A surface Cu atom (bonded to 9 Cu, and to N of the adsorbate; 0.3 Å above the adsorbate-free surface's top heavy atom; one of 2 alike) beside intact adsorbed HfCp(NMe2)3 on Cu(100) (clean surface) (coverage 0.99 per nm²) was studied in r2SCAN ΔSCF on r2SCAN+rVV10 geometries (remark: its lab check passed, but had no case like this), where its Cu 2p3/2 binding energy (referenced to the Fermi level, calibrated to one measured line) equals 932.50 eV, its ΔBE(Cu 2p3/2) vs. the substrate peak equals -0.30 eV, its Cu 2p3/2 initial-state shift vs. the substrate line equals -0.33 eV and its Cu 2p3/2 core-level shift from the substrate line (final-state part only) equals 0.03 eV.
Within HSE06 ΔSCF on r2SCAN+rVV10 geometries, a surface Cu atom (bonded to H and O, and to 2 Si of the adsorbate; 0.1 Å below the adsorbate-free surface's top heavy atom) beside reacted Si2H6 (split into SiH3 (on Cu and O) and SiH3 (on Cu)) on clean (111)-oriented Cu2O surface (coverage 0.81 per nm²) (remark: its lab check passed, but had no case like this; another termination may be more stable; the surface is metastable, as it has a lower form; includes a rearrangement of the slab; its calibration, in a metal, may not carry over; other products may be lower; less sure for a transition metal in a compound) is found to have a BE(Cu 2p3/2) relative to E_vac of the surface prior to adsorption (single-line experimental calibration) of 938.44 eV.